DFT results

Compound & Space group & Case & Functional & Remark & Result \\
\hline
4H-SiC & P63mc & O on C's site next to interstitial H, 4H polytype, charge 0, spin 1/2, on the quasi-cubic site of C, about C1 symmetry, nucleus: Si with 1 H at 1.55 Å and 3 C at 1.86 to 1.90 Å, 3.29 Å from the atom with the most spin & DFT-HSE06 & this charge is never the stable one & integrated spin magnetization in the atom's Voronoi volume 0.114 electrons; PAW-sphere s spin population of the atom 0.027 electrons; atomic p spin population ρ$_{p}$ (PAW sphere) 0.070 electrons; N$_{d}$↑ − N$_{d}$↓ in the atom's PAW sphere -0.001 electrons \\
Si & - & complex formed by Se at a substitutional site and a monovacancy, charge +1, spin 1/2, about Cs symmetry, nucleus: Si with 3 Si at 2.36 to 2.48 Å, 3.68 Å from the atom with the most spin, mean of 2 alike & DFT-HSE06 & - & integrated spin magnetization in the atom's Voronoi volume 0.030 electrons; PAW-sphere s spin population of the atom 0.004 electrons; atomic p spin population ρ$_{p}$ (PAW sphere) 0.005 electrons; N$_{d}$↑ − N$_{d}$↓ in the atom's PAW sphere 0.002 electrons \\
monoclinic HfO$_{2}$ & P2$_{1}$/c, no. 14 & N on the O site, charge +2, spin 1/2, on the O site with 3 Hf at a mean 2.08 Å, about C1 symmetry, nucleus: Hf with 7 O at 2.05 to 2.27 Å, 3.1 Å from the atom with the most spin & DFT-HSE06 & - & integrated spin magnetization in the atom's Voronoi volume 0.005 electrons; atomic p spin population ρ$_{p}$ (PAW sphere) 0.001 electrons; N$_{d}$↑ − N$_{d}$↓ in the atom's PAW sphere 0.004 electrons \\
sinoite (Si$_{2}$N$_{2}$O) & - & complex formed by C on the N site and an O-site vacancy, charge 0, spin 1/2, about C1 symmetry, nucleus: Si with 1 O at 1.63 Å and 3 N at 1.71 to 1.73 Å, 4.43 Å from the atom with the most spin & r2SCAN on HSE06 geometries & - & integrated spin magnetization in the atom's Voronoi volume 0.003 electrons \\
alpha-quartz SiO$_{2}$ & P3$_{2}$21, no. 154 & complex formed by N on the O site and Sn on the Si site, charge 0, spin 1/2, about C1 symmetry, nucleus: Si with 3 O at 1.60 to 1.62 Å and 1 N at 1.71 Å, 1.71 Å from the atom with the most spin & DFT-HSE06 & - & integrated spin magnetization in the atom's Voronoi volume 0.008 electrons; PAW-sphere s spin population of the atom -0.004 electrons; atomic p spin population ρ$_{p}$ (PAW sphere) -0.007 electrons; N$_{d}$↑ − N$_{d}$↓ in the atom's PAW sphere 0.007 electrons \\
GaN & - & Na on the Ga site, charge +1, spin 3/2, about C3v symmetry, nucleus: Ga with 4 N at 1.94 to 1.95 Å, 3.45 Å from the atom with the most spin, mean of 3 alike & DD-PBE0 on HSE06 geometries & - & integrated spin magnetization in the atom's Voronoi volume -0.002 electrons \\
rutile SnO2 & P42/mnm & N on O's site next to interstitial H, charge +1, spin 1/2, about Cs symmetry, nucleus: Sn with 5 O at 2.02 to 2.24 Å and 1 N at 2.10 Å, 2.1 Å from the atom with the most spin, mean of 2 alike & DFT-HSE06 & a lower, rearranged state exists & integrated spin magnetization in the atom's Voronoi volume -0.006 electrons; PAW-sphere s spin population of the atom -0.009 electrons; atomic p spin population ρ$_{p}$ (PAW sphere) -0.009 electrons; N$_{d}$↑ − N$_{d}$↓ in the atom's PAW sphere 0.003 electrons; f-projected spin magnetization within the atom's PAW sphere 0.004 electrons \\
zincblende Si$_{0.5}$Ge$_{0.5}$ & F$\bar{4}$3m, no. 216 & H in an interstitial position, an ordered alloy, charge 0, spin 1/2, about C3v symmetry, nucleus: Si with 1 H at 1.58 Å and 4 Ge at 2.39 to 2.75 Å, 2.75 Å from the atom with the most spin & DFT-HSE06 & this charge is never the stable one; probably depends on the cell's size; sensitive to the k-mesh & integrated spin magnetization in the atom's Voronoi volume 0.037 electrons; atomic p spin population ρ$_{p}$ (PAW sphere) -0.008 electrons; N$_{d}$↑ − N$_{d}$↓ in the atom's PAW sphere 0.014 electrons \\
β-Si$_{3}$N$_{4}$ & - & complex formed by H in an interstitial position and H in an interstitial position, charge -1, spin 1/2, about Cs symmetry, nucleus: Si with 4 N at 1.71 to 1.74 Å, 5.58 Å from the atom with the most spin & DFT-HSE06 & this charge is never the stable one & integrated spin magnetization in the atom's Voronoi volume 0.003 electrons; PAW-sphere s spin population of the atom 0.001 electrons; atomic p spin population ρ$_{p}$ (PAW sphere) 0.001 electrons \\
GaAs & - & complex formed by N on the As site and an As-site vacancy, charge 0, spin 1/2, about C1 symmetry, nucleus: As with 4 Ga at 2.44 to 2.56 Å, 2.56 Å from the atom with the most spin & r2SCAN on HSE06 geometries & this charge is never the stable one & integrated spin magnetization in the atom's Voronoi volume 0.074 electrons \\
rutile TiO2 & P42/mnm & interstitial H, charge 0, spin 1/2, about C1 symmetry, nucleus: Ti with 6 O at 1.97 to 2.12 Å, with the most spin & DFT-HSE06 & - & integrated spin magnetization in the atom's Voronoi volume 0.743 electrons; PAW-sphere s spin population of the atom 0.006 electrons; atomic p spin population ρ$_{p}$ (PAW sphere) 0.006 electrons; N$_{d}$↑ − N$_{d}$↓ in the atom's PAW sphere 0.723 electrons \\